Computed values

formula & symmetry & system & functional & remark & electrical resistivity at 300 K [uOhm cm] \\
\hline
MgYPdRh & F-43m & on the lattice of MgYPdAg & DFT-PBEsol & - & 17.0 \\
Nb3Mo3AgAl & R3 & - & DFT-r2SCAN & doubtful & 162.1 \\
Y3PtAl3Sn2 & P-62m & - & DFT-r2SCAN & - & 57.1 \\
WCuAl4 & I4/mmm & - & DFT-r2SCAN & - & 10.1 \\
Sc2CS & R-3m & - & DFT-PBEsol & doubtful & 38.2 \\
HfNb2TaC4 & Pmm2 & - & DFT-PBEsol & - & 25.4 \\
ScRhPt2 & P4/mmm & at the lattice parameters of ScRhAu2 & DFT-PBEsol & - & 16.3 \\
CaLaPdAu & Amm2 & - & DFT-PBEsol & - & 24.7 \\